First-principles data

amorphous SiO2 with 4.1 OH per nm², band of the antisymmetric C-H stretch of CH2 bonded to C and N (the lower in wavenumber of 2 such; one mode per cell) at the reacting site before the step O-H* + (O)2Hf(NEtMe)2* → (O)3Hf(NEtMe)* + HNEtMe (earlier: Hf(NEtMe)4 binds at O-H and loses NEtMe as HNEtMe, then the grafted group loses NEtMe as HNEtMe to another O-H), 1.5 nm² cell; rev-vdW-DF2 (remark: such values missed their lab check in r2SCAN+rVV10; one small patch, and a learned potential made the glass); harmonic wavenumber 2875 cm-1
AlN(10-10) slab with a single H adsorbed on every top-layer N and a single NH2 on every top-layer Al, band of the bend of NH bonded to Al and Hf (mixed with the Al-N stretch of NH2 bonded to Al; the higher in wavenumber of 2 such; one mode per cell) at the reacting site after the step N-H* + N-Hf(NH2)3* → (N)2Hf(NH2)2* + NH3 (earlier: HfCl4 binds at N-H and loses Cl as HCl, then NH3 replaces the grafted group's Cl with NH2, releasing HCl (three times)), supercell cross-section 0.9 nm²; DFT (PBEsol) (remark: not checked against measurements; the product may have lower forms); infrared intensity (per cell, field normal to the surface) 9.3 km/mol
single Ir dopant replacing a host atom 2.3 Å under the Pd(111) surface; rev-vdW-DF2; height of Ir above the clean surface's top atoms -2.26 Å; displacement of Ir from the lattice site 0.00 Å; distance from Ir to the nearest Pd 2.73 Å; Bader charge of Ir 0.04 e; largest displacement of a host atom 0.04 Å
gaseous tmeda, name: tetramethylethylenediamine; binary-encounter-Bethe (BEB) theory on G0W0 levels//ωB97X-D3(BJ) (remark: not checked against measurements); electron-impact ionization rate coefficient (Maxwellian electrons, kT = 2 eV) 7e-16 m³/s; electron-impact ionization rate coefficient (Maxwellian electrons, kT = 3 eV) 4.9e-15 m³/s; electron-impact ionization rate coefficient (Maxwellian electrons, kT = 5 eV) 3e-14 m³/s; electron-impact ionization rate coefficient (Maxwellian electrons, kT = 10 eV) 1.6e-13 m³/s
molybdenum phosphide in P-6m2, unsupported 0.65-nm-thick nanosheet with (11-20) faces, made, 4 atomic layers thick, top surface covered by an ordered nitrogen overlayer at 5.6 atoms nm⁻²; r2SCAN meta-GGA (remark: magnetic here, unlike the bulk, perhaps spuriously); height of N above the film's highest atom 0.42 Å; shortest distance from adsorbed N to P 1.74 Å; shortest distance from adsorbed N to Mo 1.99 Å
hydroxylated α-Al2O3(0001) (15.3 bridging OH/nm²), band of the umbrella of CH3 bonded to N (2 modes per cell) at the reacting site before the step O-H* + O-SiMe2(NMe2)* → (O)2SiMe2* + HNMe2 (earlier: SiMe2(NMe2)2 binds at O-H and loses NMe2 as HNMe2), supercell cross-section 1.4 nm²; r2SCAN+rVV10 (remark: such values missed their lab check in r2SCAN+rVV10); harmonic wavenumber of the band's lowest mode 1425 cm-1; harmonic wavenumber of the band's highest mode 1452 cm-1
near-interface N interstitial in Si4O5N2/Si(001), 1.5 Å from interface 2 into the Si, q = +1: bonded to 3 Si, q = -1: bonded to 2 Si; HSE06 hybrid DFT (remark: one site in one model; shallow levels aren't counted; includes a wider rearrangement of the stack; its rebonding leaves an atom further out short of a bond; the defect moves or rebonds away from this site); stable charge with the Fermi level at the VBM of Si 1 e; stable charge with the Fermi level at the CBM of Si -1 e
Si0.5Ge0.5(100) surface with OH on the dimer Si and H on the dimer Ge, in a zigzag pattern along each row, band of the Si-O stretch of O bonded to Hf and Si (mixed with the Hf-O stretch of O bonded to Hf and Si; one mode per cell) at the reacting site after the step O-H* + HfCl4 → O-HfCl3* + HCl, supercell cross-section 1.2 nm²; DFT (PBEsol) (remark: one random arrangement of the alloy; the product may have lower forms); harmonic wavenumber 941 cm-1
amorphous In-Ga oxide (In:Ga = 2:1), O atom (bonded to 3 In and 1 Ga at 2.00 to 2.17 Å), defect-free, quenched sample 5; HSE06 on r2SCAN geometries (remark: such values missed their lab check; a learned potential made the glass; the sign means little, as η is near 1); quadrupole coupling C_Q of ¹⁷O 2.19 MHz
clean (110)-oriented GaAs surface, C atom (in C2H6Al; bonded to 3 H and Al; C-Al 1.95 Å) of the adsorbed product of the step AlMe3 → AlMe2* + Me*, surface concentration Γ = 0.74 nm⁻²; r2SCAN ΔSCF on r2SCAN+rVV10 geometries (remark: its lab check passed, but had no case like this; the product may have lower forms); core-level C 1s binding energy (from the vacuum level of the adsorbate-free surface, calibrated to one measured line) 288.31 eV
O vacancy near the a-Al2O3/SnO(001) interface, distance from interface 1 into the SnO: 2.7 Å; TASK (remark: one site in one model; one charge is only metastable; includes a wider rearrangement of the stack; a lower state of another sort isn't counted; the same calculation in HSE06 missed its lab check); transition level above valence band of SnO (+2/+1) 1.07 eV; transition level above valence band of SnO (+2/0) 0.91 eV
a-InGaZnO4 (cooling rate 270 K/ps), O atom (neighbours Ga at 1.86 Å (which has 4 O), Zn at 2.05 Å (4 O), In at 2.18 Å (6 O), In at 2.36 Å (6 O); 2.58 Å from the defect) at an O vacancy (charge 0; the missing O was bonded to 1 In, 2 Ga and 1 Zn; nearest metals In at 1.2 Å, Ga at 1.7 Å, Ga at 2.3 Å, Zn at 2.6 Å and In at 3.6 Å), broadened by 1 eV, energy scale aligned to the experimental peak of ZnO; r2SCAN with a full core hole (remark: such values missed their lab check; a learned potential made the glass); onset of the O K-edge absorption (where the cross-section reaches 0.25 Mb) 532.16 eV; centroid of the O K-edge absorption (over 528 to 548 eV) 538.31 eV; peak energy of the O K-edge absorption (1st of 3 peaks) 534.1 eV; peak energy of the O K-edge absorption (2nd of 3 peaks) 537.1 eV; peak energy of the O K-edge absorption (3rd of 3 peaks) 539.9 eV